First-principles data

With DFT (r2SCAN), we obtain for Os migration by the vacancy mechanism in OsAl (Pm-3m) (self-diffusion) (remark: not checked against measurements; an upper bound; activation energies built on it missed their lab check) a barrier to long-range 3D migration of 2.83 eV.

With RPBE on r²SCAN geometries, we obtain for Au migration by the interstitial mechanism in Ta4N3 (I4/mmm) (vacancy-ordered rock-salt structure) (remark: not checked against measurements; a lower path may be missing) an Em in the (001) plane of 4.00 eV, an Em (3D), upper bound of 4.36 eV and a formation energy of the highest transition state for Au migration, referenced to bulk Au of 9.89 eV.

With DFT (r2SCAN), we obtain for Os diffusing by the vacancy mechanism in Ti₅Si₃ (pentatitanium trisilicide) (P6₃/mcm) (on Ti's site, paired with a vacancy of Ti) (remark: not checked against measurements; activation energies built on it missed their lab check) an energy barrier for migration parallel to [001] of 3.35 eV, an Em (3D), upper bound of 3.87 eV and an energy of the highest solute–vacancy exchange transition state above the lowest-energy solute–vacancy pair of 3.35 eV.

With PBEsol on r²SCAN geometries, we obtain for Ptᵢ diffusion in AlCTa₂ (P6₃/mmc) (remark: not checked against measurements) an Em in the (001) plane of 0.62 eV, an Em (3D), upper bound of 11.03 eV and a formation energy of the highest transition state for Pt migration, referenced to bulk Pt of 0.51 eV.

With PBEsol on r²SCAN geometries, we obtain for Ptᵢ diffusion in Pd₂Si (palladium silicide) (P6̄2m) (remark: not checked against measurements; the whole cell distorts, so it may depend on the cell's size) a barrier to long-range 3D migration of 1.77 eV, a formation energy of the highest transition state for Pt migration, referenced to bulk Pt of 2.23 eV and an interstitial migration energy Em along a path that never takes a substitutional site of 2.53 eV.

Calculations on diffusion of the pair of substitutional Ge and a vacancy on Si sites in bulk C11b WSi2 with DFT (PBEsol) (remark: not checked against measurements) yield an Em of 0.82 eV.

Calculations on Sc diffusing by the vacancy mechanism in RuTi (Pm3̄m) (starting from Sc on Ru's site and a vacancy of Ru, whose lowest pair has Sc moved to Ti's site) with RPBE on r²SCAN geometries (remark: not checked against measurements; a structure wasn't relaxed in its final electronic state; an upper bound; activation energies built on it missed their lab check) yield a barrier to long-range 3D migration of 4.12 eV and an energy of the highest solute–vacancy exchange transition state above the lowest-energy solute–vacancy pair of 2.66 eV.

With RPBE, we obtain for diffusion of the pair of substitutional Cu and a vacancy on Si sites along the coincidence interface of tetragonal WSi2(110) with Ti-terminated TiN(111) (matched at 4:9 surface cells, rotated by 0.2°, TiN strained by 1.2% and 0.4%) (remark: the same calculation in r2SCAN missed its lab check; an idealized interface) a barrier height for diffusive migration along [1̄11] of 1.68 eV, an in-plane hopping barrier perpendicular to [1̄11] of 1.68 eV, a migration barrier along the easiest direction, referenced to bulk of 1.13 eV and a migration barrier in the easiest direction minus the bulk's, plus the segregation energy of 0.66 eV.

With DFT (r2SCAN), we obtain for Cd migration by the vacancy mechanism in W (Im-3m) (on W's site, paired with a vacancy of W) (remark: not checked against measurements) a barrier to long-range 3D migration of 2.09 eV, an energy of the highest solute–vacancy exchange transition state above the lowest-energy solute–vacancy pair of 0.56 eV and a solute–vacancy binding energy (positive = attractive) of 0.70 eV.

Calculations on Na migration by the interstitial mechanism in MoC (P-6m2) with optB86b-vdW on r²SCAN geometries (remark: not checked against measurements) yield an Em in the (001) plane of 0.75 eV, a barrier to long-range 3D migration of 1.42 eV and a formation energy of the highest transition state for Na migration, referenced to bulk Na of 11.12 eV.

With DFT (r2SCAN), we obtain for diffusion of the interstitial H in bulk NiAl (remark: this method missed its lab check) an Em of 0.55 eV.

With DFT (r2SCAN), we obtain for Be diffusing by the vacancy mechanism in TiN (titanium nitride) (Fm3̄m) (on N's site, paired with a vacancy of N) (remark: not checked against measurements; activation energies built on it missed their lab check) a barrier to long-range 3D migration of 2.46 eV and an energy of the highest solute–vacancy exchange transition state above the lowest-energy solute–vacancy pair of 2.30 eV.

With RPBE on r²SCAN geometries, we obtain for Pt diffusing by the vacancy mechanism in NbC (niobium carbide) (Fm3̄m) (on C's site, paired with a vacancy of C) (remark: not checked against measurements; the ideal crystal is unstable in this method; activation energies built on it missed their lab check) a barrier to long-range 3D migration of 2.88 eV and an energy of the highest solute–vacancy exchange transition state above the lowest-energy solute–vacancy pair of 2.34 eV.

Calculations on Siᵢ diffusion in TaN (tantalum nitride) (P6̄2m) with DFT (r2SCAN) (remark: not checked against measurements; a lower path may be missing) yield an energy barrier for migration parallel to [001] of 3.42 eV, an Em (3D), upper bound of 3.79 eV and an interstitial migration energy Em along a path that never takes a substitutional site of 0.99 eV.

Calculations on Zn migration by the interstitial mechanism in Ti3SiC2 (P63/mmc) with DFT (r2SCAN) (remark: not checked against measurements) yield an Em in the (001) plane of 0.21 eV, an Em (3D), upper bound of 7.52 eV and a formation energy of the highest transition state for Zn migration, referenced to bulk Zn of 1.40 eV.

Calculations on Ptᵢ diffusion in Ta₂C (tantalum hemicarbide) (P3̄m1) with optB86b-vdW on r²SCAN geometries (remark: not checked against measurements; a lower path may be missing) yield an Em in the (001) plane of 3.53 eV, an Em (3D), upper bound of 3.86 eV and a formation energy of the highest transition state for Pt migration, referenced to bulk Pt of 8.52 eV.

With optB86b-vdW on r²SCAN geometries, we obtain for Pdᵢ diffusion in CoSi₂ (cobalt disilicide) (Fm3̄m) (remark: not checked against measurements; a structure wasn't relaxed in its final electronic state) a barrier to long-range 3D migration of 2.66 eV, a formation energy of the highest transition state for Pd migration, referenced to bulk Pd of 2.71 eV, an E_int − E_min, with E_int for the true interstitial and E_min for the lowest-energy form, on a host site of 0.44 eV and an interstitial migration energy Em along a path that never takes a substitutional site of 4.00 eV.

Calculations on diffusion of the pair of substitutional P and a vacancy on Al sites along the (112)[1-10] symmetric tilt grain boundary in θ-CuAl2 with DFT (r2SCAN) (remark: not checked against measurements; a lower path may exist) yield a barrier height for diffusive migration along [111̄] of 1.24 eV.

Calculations on diffusion of the pair of substitutional Ni and a vacancy on Ti sites along the (131) twin boundary in C54 TiSi2 (with a the shortest axis and c the longest) with RPBE (remark: not checked against measurements; a path might leave an antisite behind; a lower path may exist) yield a barrier height for diffusive migration along [101̄] of 3.25 eV, an in-plane hopping barrier perpendicular to [101̄] of 4.02 eV, a migration barrier along the easiest direction, referenced to bulk of -0.49 eV and a migration barrier in the easiest direction minus the bulk's, plus the segregation energy of -1.83 eV.

Calculations on Rhᵢ diffusion in TaB₂ (tantalum diboride) (P6/mmm) with optB86b-vdW on r²SCAN geometries (remark: not checked against measurements) yield an Em in the (001) plane of 4.02 eV, an Em (3D), upper bound of 4.17 eV, a formation energy of the highest transition state for Rh migration, referenced to bulk Rh of 9.60 eV, an E_int − E_min, with E_int for the true interstitial and E_min for the lowest-energy form, on a host site of 3.86 eV and an interstitial migration energy Em along a path that never takes a substitutional site of 0.18 eV.

With optB86b-vdW on r²SCAN geometries, we obtain for Sn migration by the vacancy mechanism in HfN (Fm-3m) (on N's site, paired with a vacancy of N) (remark: not checked against measurements; activation energies built on it missed their lab check) a barrier to long-range 3D migration of 3.16 eV and an energy of the highest solute–vacancy exchange transition state above the lowest-energy solute–vacancy pair of 2.77 eV.

With DFT (r2SCAN), we obtain for diffusion of the pair of substitutional Ti and a vacancy on Si sites along the Σ11 (113)[1-10] symmetric tilt grain boundary in fluorite NiSi2 (remark: not checked against measurements) a barrier height for diffusive migration along [11̄0] of 2.18 eV, a barrier height for diffusive migration along [332̄] of 3.27 eV, a migration barrier along the easiest direction, referenced to bulk of 0.81 eV and a migration barrier in the easiest direction minus the bulk's, plus the segregation energy of -0.82 eV.

Calculations on diffusion of the Ni vacancy along the coincidence interface of Si-terminated NiSi2(111) with N-terminated TiN(111) (matched at 7:12 surface cells, rotated by 10.9°, TiN strained by -2.8% and -2.8%) with DFT (r2SCAN) (remark: this method missed its lab check; an idealized interface) yield a barrier height for diffusive migration along [1̄01] of 2.55 eV, a barrier height for diffusive migration along [12̄1] of 2.55 eV, a migration barrier along the easiest direction, referenced to bulk of 0.33 eV and a migration barrier in the easiest direction minus the bulk's, plus the segregation energy of -1.55 eV.

Calculations on Be diffusing by the vacancy mechanism in Al (aluminum) (Fm3̄m) (on Al's site, paired with a vacancy of Al) with PBEsol on r²SCAN geometries (remark: not checked against measurements) yield a barrier to long-range 3D migration of 0.52 eV, an energy of the highest solute–vacancy exchange transition state above the lowest-energy solute–vacancy pair of 0.52 eV and a solute–vacancy binding energy (positive = attractive) of -0.02 eV.